First-principles data

Within r2SCAN on HSE06 geometries, the (Al_La–Zr_La) defect complex in hexagonal lanthana (charge 0, spin 1/2, about Cs symmetry, nucleus: La with 7 O at 2.37 to 2.78 Å, 6.43 Å from the atom with the most spin, mean of 2 alike) (remark: hardly checked against measurements for such a metal; this charge is never the stable one; the isotropic part lacks core polarization) is found to have an isotropic part of the ¹³⁹La hyperfine tensor of 8.74 MHz and a b(¹³⁹La) (A∥ = a_iso + 2b) of -0.18 MHz.